Calculated properties

HSE06 at r2SCAN's lattice run on rutile GeO2 (P42/mnm), N on O's site next to a vacancy of O, charge +4, C1 but nearly Cs symmetry finished: bond length N-O (at the defect) = 1.296 Å